First-principles data

PET-OMat-S (machine-learned potential) gives PdIn2 in Fm-3m a ΔEf of -0.41 eV per atom.
RPA@r2SCAN predicts that cubic Hf₄BN₃ in Pm3̄m, cubic has a ΔEf of -1.55 eV per atom.
r2SCAN+rVV10 gives MnPdPtO6 in P-31m (remark: not the ground state) a ΔEf of -1.02 eV per atom.
r2SCAN gives tetragonal hafnium iridium copper silicide Hf₂Ir₃CuSi₄ in P4̄m2, tetragonal a ΔEf of -0.77 eV per atom.
r2SCAN predicts that TiMoNi4Ag2 in P-4m2 has a ΔEf of 0.25 eV per atom.
LDA predicts that RbNaPb2Sb2 in P3m1 (remark: doubtful: it includes the strain energy of another functional's geometry) has a ΔEf of -0.27 eV per atom.
r2SCAN+rVV10 predicts that orthorhombic CoTeMoO₆ in P2₁2₁2, orthorhombic (remark: not the ground state) has a ΔEf of -1.60 eV per atom.
HSE06 gives trigonal Na₂PbMnP₂O₈ in P3̄m1, trigonal a ΔEf of -2.24 eV per atom.
r2SCAN+D3(BJ) predicts that monoclinic Lu₂In₂SeS₅ in Cm, monoclinic has a ΔEf of -1.53 eV per atom.
BEEF-vdW gives tetragonal TiPd₆Bi intermetallic in P4/mmm, tetragonal a ΔEf of -0.41 eV per atom.
PBEsol predicts that cubic Cr₃Fe intermetallic in Pm3̄n, cubic (remark: doubtful) has a ΔEf of 0.02 eV per atom.
HSE06 gives NaPbCoH6 in F-43m (remark: doubtful: it includes the strain energy of another functional's geometry) a ΔEf of -0.04 eV per atom.
PBEsol gives monoclinic Au₈Zn₂Tl intermetallic in C2/m, monoclinic a ΔEf of -0.08 eV per atom.
LDA gives orthorhombic hafnium platinum oxide HfPtO₄ in Cmmm, orthorhombic (started as P2/m) (remark: doubtful: it includes the strain energy of another functional's geometry) a ΔEf of -2.32 eV per atom.
rSCAN gives rhombohedral CoRh₃Sb₄S₄ in R3, rhombohedral (remark: doubtful: it includes the strain energy of another functional's geometry) a ΔEf of -0.59 eV per atom.
AM05 predicts that rhombohedral IrRhNi₂Al₄ intermetallic in R3̄m, rhombohedral has a ΔEf of -0.81 eV per atom.
MACE-MPA-0 (machine-learned potential) gives hexagonal niobium germanide Nb₅Ge in P6̄2m, hexagonal a ΔEf of 0.05 eV per atom.
r2SCAN+D3(BJ)-ATM gives A15 Ti₃Ir a ΔEf of -0.62 eV per atom.
HSE06 gives tetragonal Nb₂MoPt intermetallic in P4/mmm, tetragonal a ΔEf of -0.38 eV per atom.
HSE06 gives orthorhombic NbPd₆Cu intermetallic in Amm2, orthorhombic (remark: doubtful: it includes the strain energy of another functional's geometry) a ΔEf of -0.40 eV per atom.
PBEsol predicts that monoclinic VAg₂ intermetallic in C2/m, monoclinic has a ΔEf of 0.32 eV per atom.
PBEsol predicts that tetragonal silver tin bismuth arsenide Ag₁₂Sn₂BiAs in I4/mmm, tetragonal has a ΔEf of 0.02 eV per atom.
vdW-DF2 gives rhombohedral C₃Ge₁₂Si in R3m, rhombohedral (remark: doubtful: it includes the strain energy of another functional's geometry) a ΔEf of 0.55 eV per atom.
TM predicts that trigonal Zr₂Sn₂S₅Se₃ in P3m1, trigonal (remark: doubtful: it includes the strain energy of another functional's geometry) has a ΔEf of -1.03 eV per atom.